DFT results

BaTa2O6 (barium metatantalate) (No. 162); GW (G0W0@r2SCAN); calculated smallest direct gap 6.82 eV; quasiparticle weight at the valence band maximum 0.77; quasiparticle weight at the conduction band minimum 0.81; calculated band gap including spin-orbit coupling 6.59 eV; calculated lowest direct bandgap including spin-orbit interaction 6.77 eV [experiment: BaTa2O6 (orthorhombic): band gap = 4.1 eV; BaTa2O6 (tetragonal, P4/mbm): band gap = 3.8 eV]